Calculations on rock-salt CsH (space group Fm-3m) (element: H, temperature: 600, vacancies: 2) with PET-MAD, by classical dynamics yield a log₁₀ of the hydrogen self-diffusion coefficient (or its upper limit) from molecular dynamics with a universal machine-learning potential at 600 K with 2% of H sites vacant of -5.98 cm²/s, a log₁₀ of the MD-simulated 600 K H ionic conductivity σ (H vacancy fraction 2%, universal MLIP, may be an upper limit) of -1.26 S/cm and an activation energy for H diffusion with 2% H vacancies from MD with a universal potential of 0.41 eV.

With PET-MAD, by classical dynamics, we obtain for perovskite rubidium calcium hydride (element: H, temperature: 600, vacancies: 2) (remark: an upper limit) a log₁₀ of the hydrogen self-diffusion coefficient (or its upper limit) from molecular dynamics with a universal machine-learning potential at 600 K with 2% of H sites vacant of -6.79 cm²/s and a log₁₀ of the MD-simulated 600 K H ionic conductivity σ (H vacancy fraction 2%, universal MLIP, may be an upper limit) of -1.75 S/cm.

Calculations on Ba₂LiNaH₆ (space group Fm-3m, No. 225) (element: H, temperature: 600, vacancies: 2) with PET-MAD, by classical dynamics yield a log₁₀ of the hydrogen self-diffusion coefficient (or its upper limit) from molecular dynamics with a universal machine-learning potential at 600 K with 2% of H sites vacant of -6.17 cm²/s, a log₁₀ of the MD-simulated 600 K H ionic conductivity σ (H vacancy fraction 2%, universal MLIP, may be an upper limit) of -1.21 S/cm and an activation energy for H diffusion with 2% H vacancies from MD with a universal potential of 0.34 eV.

Calculations on LaSrH₅ (space group Cc, No. 9) (element: H, temperature: 600, vacancies: 2) with PET-MAD, by classical dynamics yield a log₁₀ of the hydrogen self-diffusion coefficient (or its upper limit) from molecular dynamics with a universal machine-learning potential at 600 K with 2% of H sites vacant of -5.33 cm²/s, a log₁₀ of the MD-simulated 600 K H ionic conductivity σ (H vacancy fraction 2%, universal MLIP, may be an upper limit) of 0.02 S/cm and an activation energy for H diffusion with 2% H vacancies from MD with a universal potential of 0.27 eV.

Calculations on BaNa₂CsH₅ (space group C2, No. 5) (element: H, temperature: 600, vacancies: 2) with PET-MAD, by classical dynamics yield a log₁₀ of the hydrogen self-diffusion coefficient (or its upper limit) from molecular dynamics with a universal machine-learning potential at 600 K with 2% of H sites vacant of -4.80 cm²/s, a log₁₀ of the MD-simulated 600 K H ionic conductivity σ (H vacancy fraction 2%, universal MLIP, may be an upper limit) of 0.43 S/cm and an activation energy for H diffusion with 2% H vacancies from MD with a universal potential of 0.23 eV.